formula & symmetry & method & remark & result \\
\hline
ordered Ga0.25Sc0.5Al0.25N & P2/m, No. 10 & DFT-PBE & doubtful & mean electron effective mass 0.43 m_e \\
InGa2AlO6 & Cm & MACE-MPA-0+D3(BJ) (machine-learned potential) & - & bulk modulus 142 GPa \\